First-principles data

With HISS, we obtain for Ag on Ge's site in rutile GeO2 [P42/mnm] (net spin 1 μB at charge 0 and 2 μB at charge -1) (remark: such values missed their lab check) a reorganisation energy λ for q = 0, starting at the q = -1 equilibrium geometry of 0.98 eV, a mean number of phonons emitted (Huang–Rhys factor) on relaxing in charge state 0 from the charge -1 geometry of 13, an effective phonon energy ħΩ in charge state 0, along the 0/-1 configuration coordinate of 67 meV, a reorganisation energy λ for q = -1, starting at the q = 0 equilibrium geometry of 1.08 eV, a mean number of phonons emitted (Huang–Rhys factor) on relaxing in charge state -1 from the charge 0 geometry of 15 and an effective phonon energy ħΩ in charge state -1, along the 0/-1 configuration coordinate of 68 meV. Calculations on interstitial As in zinc-blende GaAs [F-43m] (net spin 1 μB at charge 0 and 0 μB at charge -1, in a metastable form at charge 0) with r2SCAN (remark: such values missed their lab check) yield a reorganisation energy λ for q = 0, starting at the q = -1 equilibrium geometry of 0.26 eV, a mean number of phonons emitted (Huang–Rhys factor) on relaxing in charge state 0 from the charge -1 geometry of 32, an effective phonon energy ħΩ in charge state 0, along the 0/-1 configuration coordinate of 8 meV, a reorganisation energy λ for q = -1, starting at the q = 0 equilibrium geometry of 0.28 eV, a mean number of phonons emitted (Huang–Rhys factor) on relaxing in charge state -1 from the charge 0 geometry of 23 and an effective phonon energy ħΩ in charge state -1, along the 0/-1 configuration coordinate of 12 meV. Calculations on the Hf-H pair (Hf_Al–H_i) in α-Al2O3 [R-3c, No. 167] (spin-polarized, total moment 0 μB at charge state +2 and 1 μB at charge state +1, not the lowest-energy structure but a metastable one at charge state +1) with HISS (remark: one charge is never the lowest (negative U); the pair isn't bound at some charges; such values missed their lab check) yield a reorganisation energy λ for q = +2, starting at the q = +1 equilibrium geometry of 1.19 eV, a mean number of phonons emitted (Huang–Rhys factor) on relaxing in charge state +2 from the charge +1 geometry of 15, an effective phonon energy ħΩ in charge state +2, along the +2/+1 configuration coordinate of 68 meV, a reorganisation energy λ for q = +1, starting at the q = +2 equilibrium geometry of 1.20 eV, a mean number of phonons emitted (Huang–Rhys factor) on relaxing in charge state +1 from the charge +2 geometry of 16 and an effective phonon energy ħΩ in charge state +1, along the +2/+1 configuration coordinate of 67 meV. Calculations on Rh at the Hf position in ZrHfO4 [Pc, No. 7] (spin-polarized, total moment 1 μB at charge state -2 and 0 μB at charge state -3, not the lowest-energy structure but a metastable one at charge state -3) with HSE06 (remark: a lower electronic state was found; such values missed their lab check) yield a reorganisation energy λ for q = -2, starting at the q = -3 equilibrium geometry of 1.32 eV and a reorganisation energy λ for q = -3, starting at the q = -2 equilibrium geometry of 1.34 eV.